formula & space group & case & method & remark & result \\
\hline
Mg₃Y₆Cu₂Ni & No. 65 & - & r²SCAN & - & computed E_gap 0.00 eV \\
barium hexafluorosilicate (BaSiF₆) & No. 225 & +1.5% biaxial strain parallel to (001) & mTASK & - & computed E_gap 11.26 eV \\
ordered Mg₀.₅Cd₀.₅Sc & No. 225 & - & r²SCAN & - & formation energy -0.20 eV atom⁻¹ \\
Mg₃SSeTe & No. 44 & - & PET-OMat-S (machine-learned potential) & without LO-TO splitting & top zone-centre optical mode 322 1/cm \\
Cu2Zn3 & R-3m & - & HISS & - & average volume per atom 13.1 Å³/atom \\
Ni₃Zn₃Si & No. 166 & in the Ni₃Zn₃Ga lattice & r²SCAN & - & maximum spin magnetic moment on a single atom 0.000 μB \\
CdPtAgAu₅ & No. 71 & - & r²SCAN & - & theoretical density 16.74 g/cm3; average distance from each atom to its closest neighbor 2.895 angstrom; unit cell dimension a 5.856 angstrom; lattice parameter b 5.866 angstrom; c-axis length 8.086 angstrom; average distance d_avg from Pt to the 12 nearest atoms 2.907 angstrom \\
VTi2Se6 & R-3 & - & rVV10 & - & mean density of states in a window of roughly ±0.2 eV centred on EF 0.532 states/eV per atom; spin polarization near EF 66.38 %; shear modulus (VRH average) 22.80 GPa; E_Hill 57.61 GPa; C11 106.0 GPa; C12 27.91 GPa \\
Ca₂Pt₅AuAl₄ & No. 65 & - & r²SCAN+D3(BJ)-ATM & - & computed E_gap 0.00 eV \\
Pb₂TeI₂ & No. 166 & - & r²SCAN+rVV10 & - & computed direct gap Eg,dir 1.778 eV \\
AgSi₂P₃ & No. 44 & - & MS-PBEl & doubtful: it includes the strain energy of another functional's geometry & formation energy -0.11 eV atom⁻¹ \\
Sr2Ca2Zn2P2BiSb & Cm & - & PBEsol & doubtful: the gap is so narrow that the bands may be crossed or inverted & computed direct gap Eg,dir 0.108 eV \\